First-principles data

LiBiS₂ (R3̄m), under biaxial strain of -1.5% in the (0001) plane | r2SCAN | strain perpendicular to the (0001) plane: 1.082 %
CdAl₄As₄S (R3m), under biaxial strain of +1.5% in the (0001) plane | r2SCAN | strain perpendicular to the (0001) plane: -0.788 %
ScIn₂N₃ (P3m1), under biaxial strain of -2% in the (0001) plane | r2SCAN | strain perpendicular to the (0001) plane: 1.444 %
AlBPSb (P3m1), under biaxial strain of +1% in the (0001) plane | r2SCAN | strain perpendicular to the (0001) plane: -0.273 %
In₅Ga₂P₅As₂ (R3m), under biaxial strain of -1.5% in the (0001) plane | HSE06 | strain perpendicular to the (0001) plane: 0.814 %
Mg₂SeTe (P3m1), under biaxial strain of -0.5% in the (0001) plane | r2SCAN | strain perpendicular to the (0001) plane: 0.425 %
B₅P₃Sb₂ (R3m), under biaxial strain of +1% in the (0001) plane | r2SCAN | strain perpendicular to the (0001) plane: -0.220 %
Ba₂IrCu (R3m), under biaxial strain of +0.75% in the (0001) plane | r2SCAN | strain perpendicular to the (0001) plane: -0.297 %
Cd₅SeTe₄ (R3m), under biaxial strain of -3% in the (0001) plane | HSE06 | strain perpendicular to the (0001) plane: 2.417 %
AlSiCN (P3m1), -1.2% biaxial strain in the (0001) plane | r2SCAN | strain perpendicular to the (0001) plane: 0.418 %
Hf₃PtS₃Se₅ (P3m1), under biaxial strain of -2% in the (0001) plane | r²SCAN+rVV10 | strain perpendicular to the (0001) plane: 1.324 %
Sn₃S₅Se (P31m), under biaxial strain of +0.75% in the (0001) plane | r²SCAN+D3(BJ) | strain perpendicular to the (0001) plane: -0.614 %